First-principles data

Within r²SCAN, V_O defect in the interface region of a-SiO₂ on a-InGaZnO₄, interface model 2 (1.3 Å into the amorphous InGaZnO4 from interface 2, total charge 0, reaction: the O vacancy + H2 → 2 H on its cations) (remark: one path at one site in one model; an end point may not be fully relaxed; not checked against measurements) is found to have an energy change from the isolated neutral site and gaseous H₂ to the final state of 0.26 eV. Within RPBE, V_O near the m-HfO₂(001)/a-SiO₂ interface (2.2 Å into the amorphous SiO2 from interface 1, total charge 0, reaction: Si-Si + H2 → Si-H + H-Si) (remark: one path at one site in one model; an end point may not be fully relaxed; may include a change elsewhere in the stack; the path dips below its end; not checked against measurements) is found to have an energy change from the isolated neutral site and gaseous H₂ to the final state of -0.26 eV. a regular Hf-O bond near the interface of amorphous HfO2 on amorphous InGa3Zn2O8 (3.0 Å into the amorphous HfO2 from interface 1, total charge 0, reaction: Hf-O + H2 → Hf-H + H-O) was studied in RPBE (remark: one path at one site in one model; the products have a lower arrangement; not checked against measurements), where its energy change from the isolated neutral site and gaseous H₂ to the final state equals 1.88 eV. Within r²SCAN, near-interface oxygen vacancy in a-Al₂O₃/a-InGaZn₄O₇ (2.2 Å into the amorphous InGaZn4O7 from interface 1, total charge 0, reaction: the O vacancy + H2 → 2 H on its cations) (remark: one path at one site in one model; not checked against measurements) is found to have an energy change from the isolated neutral site and gaseous H₂ to the final state of -0.39 eV. a pristine In–O bond near the a-Al₂O₃/bixbyite In₂O₃(001) interface (0.6 Å into the bixbyite In2O3 from interface 2, total charge 0, reaction: In-O + H2 → In-H + H-O) was studied in r²SCAN (remark: one path at one site in one model; the end is hardly a minimum; not checked against measurements), where its energy change from the isolated neutral site and gaseous H₂ to the final state equals 1.90 eV.